Calculated properties

silicon-I, O-N pair (O_i–N_Si), charge 0, C1 symmetry, local vibrational mode: the 2nd highest of 4 / HSE06 at r2SCAN's lattice / vibrational wavenumber in the harmonic approximation using a cell with 64 sites and a single k point 763 cm^-1